Computed values

* W(110) (clean surface), reaction C2F3O* → CF3* + CO* at a full inhibitor layer of CF3COOH (bound by CF3COOH → C2OF3* + O* + ½ H2; 3.4 per nm²), 1.48 nm² surface unit cell: transition-state theory on r2SCAN+rVV10 (remark: this method missed its lab check on layers' densities and losses; faster ways of decomposing weren't searched; the product can fall back, so it assumes a further step that takes 1 s; the products may lie far above their lowest places; with estimated vibrations) log10 of the net turnover frequency in s⁻¹ at 150 °C, neglecting competing reactions -12.6, log10 of the net turnover frequency in s⁻¹ at 250 °C, neglecting competing reactions -10.2, log10 of the net turnover frequency in s⁻¹ at 350 °C, neglecting competing reactions -8.6
* a-HfO2 (6.7 OH/nm²), tetrakis(dimethylamido)hafnium adsorbed on a full inhibitor layer of HCOOH (bound by HCOOH + OH* → CHO2* + H2O; 6.7 per nm²), 1.19 nm² surface unit cell: optB88-vdW//r2SCAN+rVV10 (remark: not checked against measurements; one patch of a glass that a learned potential made) molecular adsorption energy (negative if bound) -1.37 eV
* amorphous Al2O3 with 7.2 OH per nm², carrying the product of O-H* + MoCp2H2 → O-MoH2(C5H5)* + CpH, reaction MoH2(C5H5)* + H2 → MoH3(C5H5)* + H* (with that H on an atom that held the fragment), 1.11 nm² surface unit cell: rev-vdW-DF2//r2SCAN+rVV10 (remark: not checked against measurements; one patch of a glass that a learned potential made; the slab has a lower form) activation energy from the adsorbed state 1.15 eV, transition-state energy relative to the separated reactants 1.05 eV, adsorbed-product state energy with respect to the isolated reactants 0.56 eV
* Mo(110) (clean surface), reaction Ta(NtBu)(NMe2)3 → Ta(NtBu)(NMe2)2* + NMe2* (Ta(NtBu)(NMe2)3 = (tert-butylimido)tris(dimethylamido)tantalum) at a full inhibitor layer of aniline (bound by aniline → C6H6N* + ½ H2; 2.6 per nm²), supercell area 1.54 nm², p_gas = 10 Pa: transition-state theory on r2SCAN+rVV10 (remark: not checked against measurements; from a constrained structure, not a true saddle; the final products' energy is unknown; with estimated vibrations) log10 of the net turnover frequency in s⁻¹ at 150 °C, neglecting competing reactions -39.0, log10 of the net turnover frequency in s⁻¹ at 250 °C, neglecting competing reactions -32.8, log10 of the net turnover frequency in s⁻¹ at 350 °C, neglecting competing reactions -28.5
* a-SiO2 surface covered with fluorine at 4.1 atoms/nm², reaction MoOCl4 → MoOCl3* + Cl*, supercell area 1.45 nm², p_gas = 10 Pa: transition-state theory on ωB97M-V//r2SCAN+rVV10 (remark: r2SCAN+rVV10 missed its lab check on sticking probabilities; one patch of a glass that a learned potential made; the slab has a lower form; with estimated vibrations) log10 of the surface reaction rate constant relative to the adsorbed state, k in s⁻¹, T = 250 °C -13.8
* bare Ru(0001), dimethylbis(methylcyclopentadienyl)hafnium adsorbed on a full inhibitor layer of butanethiol (bound by BuSH → C4H9S* + ½ H2; 5.7 per nm²), less one molecule per cell,, 1.57 nm² cell: transition-state theory on r2SCAN+rVV10 (remark: not checked against measurements; with estimated vibrations) Arrhenius activation energy of molecular desorption at 250 °C 0.59 eV, log10 A (s⁻¹), molecular desorption, 250 °C 18.4, log10(k_des/s⁻¹) for molecular desorption at 150 °C 11.4, log10(k_des/s⁻¹) for molecular desorption at 250 °C 12.7
* bare (100) face of TiN, reaction [C4H9S]* + Ru(acac)2(CO)2 → [C4H9S]Ru(acac)2(CO)* + CO (Ru(acac)2(CO)2 = bis(acetylacetonato)dicarbonylruthenium) at a full inhibitor layer of butanethiol (bound by BuSH → C4H9S* + ½ H2; 5.6 per nm²), supercell area 1.78 nm², p_gas = 10 Pa: transition-state theory on optB88-vdW//r2SCAN+rVV10 (remark: not checked against measurements; from a constrained structure, not a true saddle; the reference layer relaxed to a lower form; with estimated vibrations) log10 of the surface reaction rate constant relative to the adsorbed state, k in s⁻¹, T = 250 °C -53.3
* Cu(111) (clean surface), H2O adsorbed on a full inhibitor layer of butanoic acid (bound by nPrCOOH → C4H7O2* + ½ H2; 6.1 per nm²), 1.48 nm² surface unit cell: rev-vdW-DF2//r2SCAN+rVV10 (remark: r2SCAN+rVV10 missed its lab check on layers' densities and losses; includes a rearrangement of the surface) molecular adsorption energy (negative if bound) -0.64 eV